Simulation summary

transition-state theory on optB88-vdW//r2SCAN+rVV10 run on clean Cu(111), Hf(NO3)4 adsorbed on a full inhibitor layer of butanethiol (bound by BuSH → C4H9S* + ½ H2; 6.1 per nm²), less one molecule per cell,, surface cell area 1.48 nm² (remark: not checked against measurements; the adsorbed precursor is ionized, so this holds only at about one per cell; with estimated vibrations) finished: Arrhenius activation energy of molecular desorption at 250 °C = 1.12 eV, log10 of the molecular desorption rate constant in s⁻¹ at 150 °C = 4.3, log10 of the molecular desorption rate constant in s⁻¹ at 250 °C = 6.8, log10 of the molecular desorption rate constant in s⁻¹ at 350 °C = 8.6
transition-state theory on HSE06-D3(BJ)//r2SCAN+rVV10 run on amorphous HfO2 surface with an OH density of 6.7 nm⁻², bis(ethylcyclopentadienyl)ruthenium adsorbed on a full inhibitor layer of (dimethylamino)trimethylsilane (bound by SiMe3(NMe2) + H* → SiC3H9* + C2H7N; 2.5 per nm²), surface cell area 1.19 nm² (remark: not checked against measurements; one patch of a glass that a learned potential made; with estimated vibrations) finished: Arrhenius activation energy of molecular desorption at 250 °C = 0.90 eV, log10 of the molecular desorption rate constant in s⁻¹ at 150 °C = 7.5, log10 of the molecular desorption rate constant in s⁻¹ at 250 °C = 9.6, log10 of the molecular desorption rate constant in s⁻¹ at 350 °C = 11.0
transition-state theory on optB88-vdW//r2SCAN+rVV10 run on bare C54-TiSi2(001), RuO4 adsorbed, 1.57 nm² cell (remark: not checked against measurements; includes a rearrangement of the surface; the adsorbed molecule has a nearly broken bond; the slab has a lower form) finished: Arrhenius activation energy of molecular desorption at 250 °C = 6.85 eV, log10 of the molecular desorption rate constant in s⁻¹ at 150 °C = -63.9, log10 of the molecular desorption rate constant in s⁻¹ at 250 °C = -48.3, log10 of the molecular desorption rate constant in s⁻¹ at 350 °C = -37.7, log10 of the molecular desorption rate constant in s⁻¹ at 450 °C = -30.1
transition-state theory on optB88-vdW//r2SCAN+rVV10 run on clean Mo(110), tricarbonyl(cycloheptatriene)molybdenum adsorbed on a full inhibitor layer of pyridine (bound by pyridine → C5H4N* + ½ H2; 4.6 per nm²), less one molecule per cell,, surface cell area 1.54 nm² (remark: not checked against measurements; with estimated vibrations) finished: Arrhenius activation energy of molecular desorption at 250 °C = 0.80 eV, log10 of the molecular desorption rate constant in s⁻¹ at 150 °C = 8.4, log10 of the molecular desorption rate constant in s⁻¹ at 250 °C = 10.2, log10 of the molecular desorption rate constant in s⁻¹ at 350 °C = 11.4
transition-state theory on r2SCAN+rVV10 run on clean Ru(0001), RuO4 adsorbed on a full inhibitor layer of pivalic acid (bound by tBuCOOH → C5H9O2* + ½ H2; 3.8 per nm²), surface cell area 1.57 nm² (remark: not checked against measurements; the inhibitors move aside, over an unknown barrier; with estimated vibrations) finished: Arrhenius activation energy of molecular desorption at 250 °C = 4.77 eV, log10 of the pre-exponential for desorption of the adsorbed molecule without reaction, in s⁻¹, at 250 °C = 17.7, log10 of the molecular desorption rate constant in s⁻¹ at 150 °C = -39.1, log10 of the molecular desorption rate constant in s⁻¹ at 250 °C = -28.2, log10 of the molecular desorption rate constant in s⁻¹ at 350 °C = -20.9
transition-state theory on r2SCAN+rVV10 run on amorphous SiO2 surface with an OH density of 4.1 nm⁻², (cyclopentadienyl)tris(dimethylamido)hafnium adsorbed on a full inhibitor layer of butanoic acid (bound by nPrCOOH + OH* → C4H7O2* + H2O; 3.4 per nm²), less one molecule per cell,, surface cell area 1.45 nm² (remark: not checked against measurements; one patch of a glass that a learned potential made; the slab has a lower form; with estimated vibrations) finished: Arrhenius activation energy of molecular desorption at 250 °C = 1.10 eV, log10 of the pre-exponential for desorption of the adsorbed molecule without reaction, in s⁻¹, at 250 °C = 19.1, log10 of the molecular desorption rate constant in s⁻¹ at 150 °C = 6.0, log10 of the molecular desorption rate constant in s⁻¹ at 250 °C = 8.5, log10 of the molecular desorption rate constant in s⁻¹ at 350 °C = 10.2
transition-state theory on ωB97M-V//r2SCAN+rVV10 run on amorphous Al2O3 surface with an OH density of 7.2 nm⁻², dichlorobis(cyclopentadienyl)hafnium adsorbed, surface cell area 1.11 nm² (remark: not checked against measurements; one patch of a glass that a learned potential made; the slab has a lower form) finished: Arrhenius activation energy of molecular desorption at 250 °C = 1.41 eV, log10 of the molecular desorption rate constant in s⁻¹ at 150 °C = 1.6, log10 of the molecular desorption rate constant in s⁻¹ at 250 °C = 4.9, log10 of the molecular desorption rate constant in s⁻¹ at 350 °C = 7.1, log10 of the molecular desorption rate constant in s⁻¹ at 450 °C = 8.6
transition-state theory on optB88-vdW//r2SCAN+rVV10 run on TiN(111) covered by a complete O layer continuing the N sublattice, with H on one third of the O atoms, tetrakis(dimethylamido)hafnium adsorbed, surface cell area 0.93 nm² (remark: not checked against measurements; a lower, reacted state exists) finished: Arrhenius activation energy of molecular desorption at 250 °C = 0.68 eV, log10 of the molecular desorption rate constant in s⁻¹ at 150 °C = 10.1, log10 of the molecular desorption rate constant in s⁻¹ at 250 °C = 11.7, log10 of the molecular desorption rate constant in s⁻¹ at 350 °C = 12.7
transition-state theory on r2SCAN+rVV10 run on clean Co(0001), tetrakis(dimethylamido)molybdenum adsorbed, surface cell area 0.84 nm² (remark: crowded by its periodic images) finished: Arrhenius activation energy of molecular desorption at 250 °C = 2.84 eV, log10 of the pre-exponential for desorption of the adsorbed molecule without reaction, in s⁻¹, at 250 °C = 22.5, log10 of the molecular desorption rate constant in s⁻¹ at 150 °C = -11.4, log10 of the molecular desorption rate constant in s⁻¹ at 250 °C = -4.9, log10 of the molecular desorption rate constant in s⁻¹ at 350 °C = -0.5, log10 of the molecular desorption rate constant in s⁻¹ at 450 °C = 2.6
transition-state theory on optB88-vdW//r2SCAN+rVV10 run on clean Pt(111), MoO2Cl2 adsorbed on a full inhibitor layer of (dimethylamino)trimethylsilane (bound by SiMe3(NMe2) → SiC5H14N* + ½ H2; 1.8 per nm²), surface cell area 1.67 nm² (remark: not checked against measurements; with estimated vibrations) finished: Arrhenius activation energy of molecular desorption at 400 °C = 0.58 eV, log10 of the molecular desorption rate constant in s⁻¹ at 250 °C = 10.8, log10 of the molecular desorption rate constant in s⁻¹ at 400 °C = 12.1, log10 of the molecular desorption rate constant in s⁻¹ at 550 °C = 12.9
transition-state theory on rev-vdW-DF2//r2SCAN+rVV10 run on amorphous Si2N2O with 1.7 NH2, 3.4 OH and 3.4 NH per nm², tricarbonyl(trimethylenemethane)ruthenium adsorbed, 1.18 nm² cell (remark: not checked against measurements; one patch of a glass that a learned potential made; the slab has a lower form) finished: Arrhenius activation energy of molecular desorption at 250 °C = 0.52 eV, log10 of the molecular desorption rate constant in s⁻¹ at 150 °C = 11.0, log10 of the molecular desorption rate constant in s⁻¹ at 250 °C = 12.2, log10 of the molecular desorption rate constant in s⁻¹ at 350 °C = 13.0
transition-state theory on rev-vdW-DF2//r2SCAN+rVV10 run on non-crystalline Si3N4 with 4.3 surface NH2 and 4.3 surface NH per square nanometer, AsH3 adsorbed, surface cell area 1.16 nm² (remark: not checked against measurements; one patch of a glass that a learned potential made; the slab has a lower form) finished: Arrhenius activation energy of molecular desorption at 250 °C = 0.21 eV, log10 of the molecular desorption rate constant in s⁻¹ at 150 °C = 12.4, log10 of the molecular desorption rate constant in s⁻¹ at 250 °C = 12.9
transition-state theory on optB88-vdW//r2SCAN+rVV10 run on clean W(110), MoCl5 adsorbed on a full inhibitor layer of thiophene (bound by thiophene → C4H4S*; 2.7 per nm²), less one molecule per cell,, surface cell area 1.48 nm² (remark: not checked against measurements; with estimated vibrations) finished: Arrhenius activation energy of molecular desorption at 400 °C = 3.95 eV, log10 of the molecular desorption rate constant in s⁻¹ at 250 °C = -19.4, log10 of the molecular desorption rate constant in s⁻¹ at 400 °C = -10.9, log10 of the molecular desorption rate constant in s⁻¹ at 550 °C = -5.5
transition-state theory on ωB97M-V//r2SCAN+rVV10 run on amorphous Ta2O5 with 4.7 OH per nm², dichlorobis(cyclopentadienyl)hafnium adsorbed, 1.27 nm² cell (remark: not checked against measurements; one patch of a glass that a learned potential made; the slab has a lower form) finished: Arrhenius activation energy of molecular desorption at 250 °C = 1.50 eV, log10 of the molecular desorption rate constant in s⁻¹ at 150 °C = 0.5, log10 of the molecular desorption rate constant in s⁻¹ at 250 °C = 3.9, log10 of the molecular desorption rate constant in s⁻¹ at 350 °C = 6.2, log10 of the molecular desorption rate constant in s⁻¹ at 450 °C = 7.9
transition-state theory on HSE06-D3(BJ)//r2SCAN+rVV10 run on amorphous TiO2 surface with an OH density of 4.1 nm⁻², tetrakis(dimethylamido)hafnium adsorbed on a full inhibitor layer of ethanol (bound by EtOH + OH* → C2H5O* + H2O; 4.1 per nm²), less one molecule per cell,, surface cell area 1.46 nm² (remark: not checked against measurements; one patch of a glass that a learned potential made; with estimated vibrations) finished: Arrhenius activation energy of molecular desorption at 250 °C = 1.67 eV, log10 of the molecular desorption rate constant in s⁻¹ at 150 °C = 3.1, log10 of the molecular desorption rate constant in s⁻¹ at 250 °C = 6.9, log10 of the molecular desorption rate constant in s⁻¹ at 350 °C = 9.4
transition-state theory on rev-vdW-DF2//r2SCAN+rVV10 run on clean Si(100)-p(2×2) with buckled dimers, SiH3Cl adsorbed, surface cell area 1.18 nm² (remark: this method missed its lab check on desorption) finished: Arrhenius activation energy of molecular desorption at 250 °C = 0.36 eV, log10 of the molecular desorption rate constant in s⁻¹ at 150 °C = 10.9, log10 of the molecular desorption rate constant in s⁻¹ at 250 °C = 11.8, log10 of the molecular desorption rate constant in s⁻¹ at 350 °C = 12.3, log10 of the molecular desorption rate constant in s⁻¹ at 450 °C = 12.7
transition-state theory on optB88-vdW//r2SCAN+rVV10 run on amorphous WO3 with 4.1 OH per nm² (a model of tungsten's native oxide), RuO4 adsorbed, 1.46 nm² cell (remark: not checked against measurements; one patch of a glass that a learned potential made) finished: Arrhenius activation energy of molecular desorption at 250 °C = 0.58 eV, log10 of the molecular desorption rate constant in s⁻¹ at 150 °C = 8.8, log10 of the molecular desorption rate constant in s⁻¹ at 250 °C = 10.1, log10 of the molecular desorption rate constant in s⁻¹ at 350 °C = 11.0, log10 of the molecular desorption rate constant in s⁻¹ at 450 °C = 11.6
transition-state theory on r2SCAN+rVV10 run on AlN(0001), with NH2 on three in four of the top Al atoms and NH3 on the rest, tricarbonyl(trimethylenemethane)ruthenium adsorbed, 1.00 nm² cell (remark: not checked against measurements; the polar slab has an unscreened field) finished: Arrhenius activation energy of molecular desorption at 250 °C = 0.42 eV, log10 of the pre-exponential for desorption of the adsorbed molecule without reaction, in s⁻¹, at 250 °C = 16.9, log10 of the molecular desorption rate constant in s⁻¹ at 150 °C = 11.9, log10 of the molecular desorption rate constant in s⁻¹ at 250 °C = 12.9
transition-state theory on rev-vdW-DF2//r2SCAN+rVV10 run on Cu2O(100) with bridging OH at an areal density of 5.6/nm², standing in for copper's native oxide, isopropoxodimethylaluminium adsorbed, surface cell area 1.43 nm² (remark: not checked against measurements; includes a rearrangement of the surface) finished: Arrhenius activation energy of molecular desorption at 250 °C = 1.39 eV, log10 of the molecular desorption rate constant in s⁻¹ at 150 °C = 3.4, log10 of the molecular desorption rate constant in s⁻¹ at 250 °C = 6.6, log10 of the molecular desorption rate constant in s⁻¹ at 350 °C = 8.7, log10 of the molecular desorption rate constant in s⁻¹ at 450 °C = 10.2
transition-state theory on optB88-vdW//r2SCAN+rVV10 run on clean TiC(100), MoO2Cl2 adsorbed, surface cell area 1.21 nm² (remark: not checked against measurements) finished: Arrhenius activation energy of molecular desorption at 250 °C = 3.28 eV, log10 of the molecular desorption rate constant in s⁻¹ at 150 °C = -19.6, log10 of the molecular desorption rate constant in s⁻¹ at 250 °C = -12.1, log10 of the molecular desorption rate constant in s⁻¹ at 350 °C = -7.1, log10 of the molecular desorption rate constant in s⁻¹ at 450 °C = -3.5